Calculated properties

| Formula | Space group | Case | Method | Remark | Magnetic moment [μB per atom] |
|---|---|---|---|---|---|
| Fe2MnPt3Ni2 | Pmmm | - | DFT (PBEsol) | not the ground state | 1.4 |
| thortveitite-type Mn2P2O7 | C2/m | -0.5% biaxial strain in the (100) plane | DFT-LDA | - | 0.9 |
| infinite-layer SrFeO2 | P4/mmm | spins alternating (110) planes | DFT (PBE) | - | 0.0 |
| CsCl-type VRu | - | - | DFT-LDA | - | 0.0 |
| Ba2MnAlO5 | Imma | - | PBE+U | - | 0.4 |
| Fe4AlGaO8 | F-43m | - | DFT (PBEsol) | - | 1.3 |
| Hf3VO8 | Pmmm | - | DFT (PBE) | - | 0.1 |
| Mn9InGa2 | P-62m | (0001) plane strained biaxially by -1% | SCAN | doubtful | 0.6 |
| Li2NiAlO4 | C2/m | biaxially strained by +1.5% in the (001) plane, cell otherwise fixed | DFT (PBEsol) | - | 0.1 |
| Ge2Ni2O5 | P-3m1 | - | vdW-DF | - | 0.3 |
| Lu3Ni7B2 | P63/mmc | - | DFT (PBE) | - | 0.0 |
| NaVO2 | C2/m | (001) plane strained biaxially by +1% | vdW-DF | - | 0.0 |
| rutile VO2 | P42/mnm | +3% uniaxial strain along [100], other dimensions held | DFT (PBE) | - | 0.3 |
| EuPbS2 | R-3m | (0001) plane strained biaxially by -4.5% | r2SCAN meta-GGA | - | 1.8 |
| SmO | Fm-3m | under an applied pressure of 6 GPa | LAK | - | 3.0 |
| TiPS4 | - | 2D form, in the CrPS4 lattice | DFT (PBEsol) | - | 0.1 |